First-principles data

HSE06 on r2SCAN geometries run on amorphous InGaZnO4 of low density (5.24 g/cm³), O atom (neighbours In at 2.09 Å (which has 4 O), Zn at 2.13 Å (5 O), In at 2.14 Å (4 O), Zn at 2.15 Å (4 O); 3.6 Å from the defect) at an O vacancy (charge +1; the missing O was bonded to 1 In, 1 Ga and 1 Zn; nearest metals In at 1.8 Å, Zn at 2.1 Å, Ga at 2.8 Å, In at 3.0 Å and Ga at 3.3 Å) (remark: not checked against measurements; a learned potential made the glass; this form is never the stable one in HSE06) finished: A_iso(¹⁷O) = -58.9 MHz, ¹⁷O hyperfine coupling Axx (smallest-magnitude principal value) = -48.0 MHz, oxygen-17 principal hyperfine parameter A of intermediate magnitude = -48.4 MHz, oxygen-17 principal hyperfine parameter A of largest magnitude = -80.1 MHz